## wurtzite ZnO alloyed with Mg at 66.7% of the cation sites, (0001) film, in-plane biaxial strain -3%, a single quasi-random Mg32Zn16O48 configuration, best (lowest) unconstrained path found for reversing P in 48 f.u.
r2SCAN+rVV10 results
remark: not checked against measurements
switching barrier: 71.8 meV per formula unit

## polar Pca2₁ ZrO2 containing Ca on 3.12% of cation sites together with compensating O-site vacancies on 1.56% of O sites, (001) layer under equibiaxial strain of 0%, one Zr31CaO63 special quasi-random cell, domain-wall-free switching through Pbcm with oxygen displaced across the cation layers
DFT-PBEsol results
remark: not checked against measurements
switching barrier: 138.3 meV per formula unit
energy of the reversed state relative to the start, with the dopants left in place: -0.1 meV per formula unit
spontaneous polarization (half the charge switched along c): 65.2 μC/cm²